Calculated properties

formula; case; method; remark; EA [eV]
InGaS2; sheet; PBEsol; doubtful; 4.2
Ga4SeS3; sheet, -0.8% uniaxial strain in its plane, at right angles to a shortest lattice vector; LDA; doubtful; 4.0
Bi3SbSeSTe4; sheet; PBEsol; doubtful; 4.4
MoSe2; sheet, on the lattice of MoS2; PBE+SOC; -; 3.8
SnSSe; isolated sheet, biaxial in-plane strain ε = +4.8%; PBEsol; doubtful; 5.3
In6TeSSe4; sheet, +1.6% uniaxial strain in its plane, at right angles to a shortest lattice vector; PBE; doubtful; 4.5
ZrS2; isolated sheet, biaxial in-plane strain ε = +2%; PBEsol; -; 5.2
WS2; isolated sheet; HSE06@PBE; -; 3.6
PtTe2; isolated sheet; PBE; -; 4.0
SnSe; isolated sheet, biaxial in-plane strain ε = +1.5%; LDA; -; 3.8
TaNbSe2S2I4; isolated sheet; HSE06@PBE; -; 3.2
ordered HfS0.5Se1.5; isolated sheet, biaxial in-plane strain ε = +1.5%; HSE06@PBE; -; 4.6
Hf4N4Cl3Br; sheet; HSE06; doubtful; 3.6
SnO; sheet, -3% uniaxial strain along a shortest lattice vector; MS2; -; 2.6
PbPtSe4; sheet, on the lattice of SnPtSe4; BLYP; -; 5.0
InS; isolated sheet, biaxial in-plane strain ε = +1.5%; PBE; -; 4.8